Computed values

formula	system	theory	remark	result
atomic carbon adsorbed as a layer on Ru(0001)	1.02 nm² cell	rev-vdW-DF2	-	integral formation energy per adsorbate at 13.8 nm⁻², CH4(g)/H2(g) references 2.42 eV; integral formation energy per adsorbate at 15.7 nm⁻², CH4(g)/H2(g) references 2.65 eV
atomic iodine on the Si-terminated (011) face of PtSi (axes b < a < c)	1.58 nm² cell	r2SCAN+rVV10//rev-vdW-DF2	not checked against measurements	average formation energy per adsorbate at a coverage of 0.6 nm⁻², relative to gas-phase I2 -1.84 eV; average formation energy per adsorbate at a coverage of 2.5 nm⁻², relative to gas-phase I2 -1.87 eV; average formation energy per adsorbate at a coverage of 3.8 nm⁻², relative to gas-phase I2 -1.88 eV; average formation energy per adsorbate at a coverage of 5.1 nm⁻², relative to gas-phase I2 -1.89 eV; average formation energy per adsorbate at a coverage of 5.7 nm⁻², relative to gas-phase I2 -1.70 eV; average formation energy per adsorbate at a coverage of 6.3 nm⁻², relative to gas-phase I2 -1.56 eV
an adlayer of OH on Si-terminated ZrSi2(021) (axes c < a < b)	0.92 nm² cell	r2SCAN+rVV10//rev-vdW-DF2	not checked against measurements; the surface itself rearranges; at best metastable in rev-vdW-DF2; lies above a mixture of thinner and denser layers in rev-vdW-DF2; may be far too high, as forms that rebuild the surface were set aside	integral formation energy per adsorbate at 16.4 nm⁻², H2O(g)/H2(g) references -1.11 eV
an adlayer of atomic C on W(110)	1.14 nm² cell	RPBE//rev-vdW-DF2	the surface itself rearranges	integral formation energy per adsorbate at 7.0 nm⁻², CH4(g)/H2(g) references 1.19 eV; integral formation energy per adsorbate at 10.5 nm⁻², CH4(g)/H2(g) references 1.36 eV; integral formation energy per adsorbate at 12.3 nm⁻², CH4(g)/H2(g) references 1.46 eV; integral formation energy per adsorbate at 13.2 nm⁻², CH4(g)/H2(g) references 1.52 eV
atomic chlorine adsorbed as a layer on Rh(211)	1.07 nm² cell	RPBE//rev-vdW-DF2	-	average formation energy per adsorbate at a coverage of 0.9 nm⁻², relative to gas-phase Cl2 -2.11 eV; average formation energy per adsorbate at a coverage of 3.7 nm⁻², relative to gas-phase Cl2 -1.90 eV; average formation energy per adsorbate at a coverage of 5.6 nm⁻², relative to gas-phase Cl2 -1.72 eV; average formation energy per adsorbate at a coverage of 7.5 nm⁻², relative to gas-phase Cl2 -1.51 eV; average formation energy per adsorbate at a coverage of 9.4 nm⁻², relative to gas-phase Cl2 -1.25 eV
O adlayer on the mixed Al/Co-terminated CoAl(110) surface	0.91 nm² cell	r2SCAN+rVV10//rev-vdW-DF2	not checked against measurements; the surface itself rearranges; at best metastable in rev-vdW-DF2; lies above a mixture of thinner and denser layers in rev-vdW-DF2; the energy of spin polarization is rev-vdW-DF2's; the slab's lower magnetic state isn't used	average formation energy per adsorbate at a coverage of 14.3 nm⁻², relative to gas-phase O2 -3.38 eV
O/ε-TaN(10-11) (atomic adlayer, N-terminated substrate)	1.12 nm² cell	rev-vdW-DF2	not checked against measurements; the surface itself rearranges; lies above a mixture of thinner and denser layers in rev-vdW-DF2	average formation energy per adsorbate at a coverage of 14.3 nm⁻², relative to gas-phase O2 -3.11 eV
an adlayer of CH2CHCH2 on Mo(111)	1.2 nm² cell	r2SCAN+rVV10//rev-vdW-DF2	-	integral formation energy per adsorbate at 0.8 nm⁻², CH4(g)/H2(g) references 1.73 eV; integral formation energy per adsorbate at 1.7 nm⁻², CH4(g)/H2(g) references 1.75 eV; integral formation energy per adsorbate at 2.5 nm⁻², CH4(g)/H2(g) references 1.75 eV; integral formation energy per adsorbate at 3.3 nm⁻², CH4(g)/H2(g) references 1.74 eV; integral formation energy per adsorbate at 4.2 nm⁻², CH4(g)/H2(g) references 1.84 eV; integral formation energy per adsorbate at 5.0 nm⁻², CH4(g)/H2(g) references 2.08 eV
NH adlayer on the Si-terminated NbSi2(10-12) surface	1.53 nm² cell	optB88-vdW//rev-vdW-DF2	not checked against measurements; the surface itself rearranges	integral formation energy per adsorbate at 2.0 nm⁻², NH3(g)/H2(g) references -1.07 eV; integral formation energy per adsorbate at 3.9 nm⁻², NH3(g)/H2(g) references -0.96 eV; integral formation energy per adsorbate at 5.9 nm⁻², NH3(g)/H2(g) references -0.81 eV; integral formation energy per adsorbate at 7.8 nm⁻², NH3(g)/H2(g) references -0.75 eV; integral formation energy per adsorbate at 9.8 nm⁻², NH3(g)/H2(g) references -0.71 eV; integral formation energy per adsorbate at 13.7 nm⁻², NH3(g)/H2(g) references -0.61 eV
atomic oxygen adsorbed as a layer on Pt(111)	1.29 nm² cell	RPBE//rev-vdW-DF2	the surface itself rearranges; at best metastable in rev-vdW-DF2	average formation energy per adsorbate at a coverage of 11.7 nm⁻², relative to gas-phase O2 -0.20 eV
SiCl adlayer on the Si-terminated CoSi2(111) surface	1.12 nm² cell	r2SCAN+rVV10//rev-vdW-DF2	not checked against measurements; lies above a mixture of thinner and denser layers in rev-vdW-DF2	adsorbate formation energy, averaged over all adsorbates at 3.6/nm², with respect to SiH4(g), HCl(g) and H2(g) -1.69 eV; adsorbate formation energy, averaged over all adsorbates at 9.0/nm², with respect to SiH4(g), HCl(g) and H2(g) -1.45 eV
IrAl(110) slab with Al/Ir termination and a CH3O adsorbate layer	1.02 nm² cell	rev-vdW-DF2	not checked against measurements; the surface itself rearranges; at best metastable in rev-vdW-DF2; may be far too high, as forms that rebuild the surface were set aside	adsorbate formation energy, averaged over all adsorbates at 12.7/nm², with respect to CH4(g), H2O(g) and H2(g) 1.01 eV